Simulation summary

[DD-PBE0 + transition-state theory with r2SCAN prefactors] oxygen vacancy in 3:2:1 amorphous In-Ga-Zn oxide (In:Ga:Zn cation ratio), model 6 (174 atoms/cell) (remark: a learned potential made the glass; not checked against measurements; corrected for the glass's own relaxation): log10 D (cm²/s) at 100 °C, q = +2 = -23.4, log10 D (cm²/s) at 200 °C, q = +2 = -18.3, log10 D (cm²/s) at 300 °C, q = +2 = -14.9, log10 D (cm²/s) at 400 °C, q = +2 = -12.5
[HSE06 + transition-state theory with r2SCAN prefactors] H interstitial in amorphous In-Si-Zn-O (In:Si:Zn = 3:1:2), model 3 (145 atoms/cell) (remark: a learned potential made the glass; the activation energy is too high, to judge by measurements on In-Ga-Zn oxides): log10 defect diffusivity (cm²/s), 100 °C, E_F at conduction band minimum, trapping at q = -1 = -17.1, log10 defect diffusivity (cm²/s), 200 °C, E_F at conduction band minimum, trapping at q = -1 = -13.9, log10 defect diffusivity (cm²/s), 300 °C, E_F at conduction band minimum, trapping at q = -1 = -11.8, log10 defect diffusivity (cm²/s), 400 °C, E_F at conduction band minimum, trapping at q = -1 = -10.3
[r2SCAN + transition-state theory] oxygen vacancy in amorphous Ga–Zn–O (Ga:Zn = 1:5), averaged over samples (remark: a learned potential made the glass; not checked against measurements): log10 defect diffusivity (cm²/s), 100 °C, E_F at conduction band minimum, trapping at q = 0 = -21.5
[DD-PBE0 + transition-state theory with r2SCAN prefactors] interstitial H in amorphous In-Ga-Sn-Zn oxide (In:Ga:Sn:Zn = 2:1:1:2), 145-atom sample no. 3 (remark: a learned potential made the glass; the activation energy is too high, to judge by measurements on In-Ga-Zn oxides): log10 D (cm²/s) at 100 °C, q = +1 = -14.9, log10 D (cm²/s) at 200 °C, q = +1 = -12.1, log10 D (cm²/s) at 300 °C, q = +1 = -10.3, log10 D (cm²/s) at 400 °C, q = +1 = -9.0
[HSE06 + transition-state theory with r2SCAN prefactors] H interstitial in amorphous Sn-Zn-O (Sn:Zn = 1:2), model 4 (154 atoms/cell) (remark: a learned potential made the glass; the activation energy is too high, to judge by measurements on In-Ga-Zn oxides): log10 D (cm²/s) at 100 °C, q = +1 = -15.8, log10 D (cm²/s) at 200 °C, q = +1 = -12.9, log10 D (cm²/s) at 300 °C, q = +1 = -11.0, log10 D (cm²/s) at 400 °C, q = +1 = -9.7
[r2SCAN + transition-state theory] H interstitial in amorphous Sn-Zn-O (Sn:Zn = 1:1), model 1 (155 atoms/cell) (remark: a learned potential made the glass; the activation energy is too high, to judge by measurements on In-Ga-Zn oxides): log10 D (cm²/s) at 100 °C, q = +1 = -18.8, log10 D (cm²/s) at 200 °C, q = +1 = -15.2, log10 D (cm²/s) at 300 °C, q = +1 = -12.7, log10 D (cm²/s) at 400 °C, q = +1 = -11.0
[HISS + transition-state theory with r2SCAN prefactors] hydrogen interstitial in low-density a-InGaZnO4 with a density of 4.75 g cm⁻³, model 7 (168 atoms/cell) (remark: a learned potential made the glass; the activation energy is too high, to judge by measurements): log10 defect diffusivity (cm²/s), 100 °C, E_F at conduction band minimum, trapping at q = -1 = -26.5, log10 defect diffusivity (cm²/s), 200 °C, E_F at conduction band minimum, trapping at q = -1 = -21.3, log10 defect diffusivity (cm²/s), 300 °C, E_F at conduction band minimum, trapping at q = -1 = -17.9, log10 defect diffusivity (cm²/s), 400 °C, E_F at conduction band minimum, trapping at q = -1 = -15.5
[r2SCAN + transition-state theory] H interstitial in amorphous In-Ga-Zn-O (In:Ga:Zn = 5:1:6), averaged over samples (remark: a learned potential made the glass; the activation energy is too high, to judge by measurements): log10 D (cm²/s) at 100 °C, q = +1 = -15.5
[HISS + transition-state theory with r2SCAN prefactors] oxygen vacancy in 1:3:2 amorphous In-Ga-Zn oxide (In:Ga:Zn cation ratio), model 2 (168 atoms/cell) (remark: a learned potential made the glass; not checked against measurements): log10 defect diffusivity (cm²/s), 100 °C, E_F at conduction band minimum, trapping at q = 0 = -36.9
[r2SCAN + transition-state theory] H interstitial in amorphous In-Ga-Zn-O (In:Ga:Zn = 4:1:1), model 2 (174 atoms/cell) (remark: a learned potential made the glass; the activation energy is too high, to judge by measurements): log10 D (cm²/s) at 100 °C, q = +1 = -16.0
[HSE06 + transition-state theory with r2SCAN prefactors] H interstitial in amorphous In-Ga-Zn-O (In:Ga:Zn = 2:1:1), model 4 (171 atoms/cell) (remark: a learned potential made the glass; the activation energy is too high, to judge by measurements): log10 D (cm²/s) at 100 °C, q = +1 = -16.6
[HSE06 (relaxed in HSE06) + transition-state theory with r2SCAN prefactors] H interstitial in amorphous In-Ge-O (In:Ge = 5:1), model 6 (155 atoms/cell) (remark: a learned potential made the glass; the activation energy is too high, to judge by measurements on In-Ga-Zn oxides): log10 D (cm²/s) at 100 °C, q = +1 = -15.5, log10 D (cm²/s) at 200 °C, q = +1 = -12.3, log10 D (cm²/s) at 300 °C, q = +1 = -10.5, log10 D (cm²/s) at 400 °C, q = +1 = -9.2
[r2SCAN + transition-state theory] a-Ga2O3:H_i, model 7 (180 atoms/cell) (remark: a learned potential made the glass; the activation energy is too high, to judge by measurements): log10 defect diffusivity (cm²/s), 100 °C, E_F at conduction band minimum, trapping at q = -1 = -16.6, log10 defect diffusivity (cm²/s), 200 °C, E_F at conduction band minimum, trapping at q = -1 = -13.5, log10 defect diffusivity (cm²/s), 300 °C, E_F at conduction band minimum, trapping at q = -1 = -11.5